Calculated properties

[HSE06 + a hydrogenic model with r2SCAN's band mass] rutile stannic oxide, Pt in an interstitial position (remark: a lower state may be missing; spin-orbit coupling matters here, and is left out; less sure for a partly filled d or f shell; the host's gap may be too narrow; this method missed its lab check): trap level Et − Ev (2+/+) = 2.76 eV, trap depth Ec − Et (2+/+) = 0.10 eV, trap level Et − Ev (+/0) = 2.84 eV, trap depth Ec − Et (+/0) = 0.03 eV
[harmonic transition-state theory on rev-vdW-DF2] reaction Al(CH3CH(CH2)CH3)(iPr-amd)* → Al(iPr-amd)* + CH3CH(CH2)CH3* on Al/Ni-terminated NiAl(110), iPr-amd: N,N'-diisopropylacetamidinate (remark: this method missed its lab check on barriers): log10 of the forward rate coefficient in s⁻¹ at 200 °C = 6.7, log10 of the forward rate coefficient in s⁻¹ at 300 °C = 8.0, log10 of the forward rate coefficient in s⁻¹ at 400 °C = 8.9, log10 of the site-normalized backward rate constant in s⁻¹ at unit coverages, 300 °C = 9.6